Computed values

Calculations on NbNiGa in No. 187 with r²SCAN yield a mean atoms-in-molecules (AIM) charge on Nb of 1.02 e, a mean atoms-in-molecules (AIM) charge on Ni of -0.65 e and a mean atoms-in-molecules (AIM) charge on Ga of -0.37 e.